{"formula": "Ca2Cu2Ge3", "sg": "Cmcm", "xc": "DFT (r2SCAN)", "density of electronic states at εF [per eV per atom]": 0.31}
{"formula": "Sr6RhAu2N", "sg": "P21/c", "xc": "DFT (r2SCAN)", "density of electronic states at εF [per eV per atom]": 0.48}
{"formula": "SrNiGe2Si", "sg": "I4mm", "xc": "DFT (r2SCAN)", "density of electronic states at εF [per eV per atom]": 0.33}
{"formula": "Mg2HfRh3", "sg": "P-3m1", "xc": "DFT (r2SCAN)", "density of electronic states at εF [per eV per atom]": 0.28}
{"formula": "CaIrPtGe2", "sg": "P4/nmm", "xc": "DFT (r2SCAN)", "density of electronic states at εF [per eV per atom]": 0.36}
{"formula": "LaNi6Ge4", "sg": "P-6m2", "xc": "DFT (r2SCAN)", "density of electronic states at εF [per eV per atom]": 0.59}
{"formula": "Pd13Cu3", "sg": "Amm2", "xc": "DFT (r2SCAN)", "density of electronic states at εF [per eV per atom]": 1.27}
{"formula": "Y2ReC2", "sg": "Pnma", "xc": "DFT (r2SCAN)", "density of electronic states at εF [per eV per atom]": 0.38}
{"formula": "Heusler Ni2MnGe", "sg": "Fm-3m", "xc": "DFT (r2SCAN)", "density of electronic states at εF [per eV per atom]": 0.52}
{"formula": "Sc2Hf3TaN6", "sg": "C2/m", "xc": "DFT (r2SCAN)", "density of electronic states at εF [per eV per atom]": 0.25}
{"formula": "TaRu7", "sg": "P-6m2", "xc": "DFT (r2SCAN)", "density of electronic states at εF [per eV per atom]": 1.02}
{"formula": "Hg5Te4S", "sg": "R3m", "xc": "r²SCAN+rVV10", "density of electronic states at εF [per eV per atom]": 0.024}
{"formula": "Zr3Au4Zn2", "sg": "C2/m", "xc": "DFT (r2SCAN)", "density of electronic states at εF [per eV per atom]": 0.33}
{"formula": "Sc5CuIn3", "sg": "P63/mcm", "xc": "DFT (r2SCAN)", "density of electronic states at εF [per eV per atom]": 0.77}
{"formula": "ScHfRhPt", "sg": "F-43m", "xc": "DFT (r2SCAN)", "density of electronic states at εF [per eV per atom]": 0.67}
{"formula": "YHf2Zn9", "sg": "R-3m", "xc": "DFT (r2SCAN)", "density of electronic states at εF [per eV per atom]": 0.46}